DFT results

We ran DFT-PBEsol on NbAuAl [I4mm, tetragonal] and found that its elastic Debye temperature θ_D is 319.2 K. When FrLiPo [P4/nmm, tetragonal] is calculated with DFT-PBEsol, the elastic Debye temperature θ_D is 113.2 K. When ZrNb2Mo [P4/mmm, tetragonal] is calculated with DFT-PBEsol, the elastic Debye temperature θ_D is 311.8 K. We ran DFT-PBEsol on Sc4CSe3 [I4/mmm, tetragonal] and found that its elastic Debye temperature θ_D is 443.0 K. We ran PET-OMat-S (machine-learned potential) on ordered MgSe0.5S2.5 [C2/c, monoclinic] and found that its elastic Debye temperature θ_D is 333.7 K. When Mn2ZrWO8 [Cmmm, orthorhombic] is calculated with DFT-PBEsol (remark: not the ground state), the elastic Debye temperature θ_D is 506.8 K. We ran SevenNet-0 (machine-learned potential) on AgPtCu10 [I4/mmm, tetragonal] and found that its elastic Debye temperature θ_D is 277.3 K. When RhAl3S6 [R-3, rhombohedral] is calculated with DFT-PBEsol, the elastic Debye temperature θ_D is 478.4 K. We ran PET-OMat-S (machine-learned potential) on InAlSe3 [Cc] and found that its elastic Debye temperature θ_D is 191.1 K. We ran DFT-HSE06 on Mg2Cd2HgSeTe4 [Cm, monoclinic] and found that its elastic Debye temperature θ_D is 172.4 K. When B3PAsSb [Cm, monoclinic] is calculated with MACE-MPA-0 (machine-learned potential), the elastic Debye temperature θ_D is 479.5 K. We ran PET-OMat-S (machine-learned potential) on FeCo3N4 [P-43m, cubic] and found that its elastic Debye temperature θ_D is 399.7 K. We ran DFT-PBEsol on CdPbAsSb [Cm, monoclinic] and found that its elastic Debye temperature θ_D is 146.8 K. We ran DFT-r2SCAN on Y3GaO [Cmcm, orthorhombic] and found that its elastic Debye temperature θ_D is 366.7 K. When ordered HfAs0.5P0.5 [R-3m, rhombohedral] is calculated with DFT-PBEsol, the elastic Debye temperature θ_D is 338.6 K. We ran DFT-HSE06 on CsRbV2N4 [F-43m] and found that its elastic Debye temperature θ_D is 423.0 K. We ran DFT-PBEsol on Nb2V2C3 [C2/m, monoclinic] and found that its elastic Debye temperature θ_D is 684.6 K. We ran DFT-PBEsol on CaYS2 [C2/m, monoclinic] and found that its elastic Debye temperature θ_D is 442.2 K. When Sc3Ag3Te4Se2 [C2/m] is calculated with DFT-PBEsol, the elastic Debye temperature θ_D is 217.8 K. We ran PET-OMAD-S (machine-learned potential) on Ba4In2Te3Se5 [P1, triclinic] and found that its elastic Debye temperature θ_D is 156.8 K. When RaCoO6At [P312, trigonal] is calculated with DFT-PBEsol, the elastic Debye temperature θ_D is 311.2 K. When In2Ga2BAs5 [Cm, monoclinic] is calculated with MACE-MPA-0 (machine-learned potential), the elastic Debye temperature θ_D is 263.4 K. When Al2Mo3W2 [R-3m, rhombohedral] is calculated with EAM (force field), the elastic Debye temperature θ_D is 364.8 K. When LaY4P5 [Immm, orthorhombic] is calculated with DFT-PBEsol, the elastic Debye temperature θ_D is 404.7 K. When CsRbAu2O2 [Immm] is calculated with B3LYP, the elastic Debye temperature θ_D is 131.5 K. When MgCd3STe3 [P3m1, trigonal] is calculated with DFT-PBEsol, the elastic Debye temperature θ_D is 174.5 K. When Ta5Sn [Cmmm, orthorhombic] is calculated with DFT-PBEsol, the elastic Debye temperature θ_D is 263.6 K. When Ta3Mo2Rh [Cmmm] is calculated with DFT-PBEsol, the elastic Debye temperature θ_D is 362.2 K. When Ag2Al2STe3 [C2, monoclinic] is calculated with PET-OMAD-S (machine-learned potential), the elastic Debye temperature θ_D is 202.6 K. When Sn6Se5 [C2/m, monoclinic] is calculated with PET-OMAD-S (machine-learned potential), the elastic Debye temperature θ_D is 158.8 K. When Ti3Ni4Ge2SnSi [Imm2, orthorhombic] is calculated with SevenNet-l3i5 (machine-learned potential), the elastic Debye temperature θ_D is 289.8 K. When Na2Li2HfO4 [C2/m] is calculated with DFT-PBEsol, the elastic Debye temperature θ_D is 449.8 K.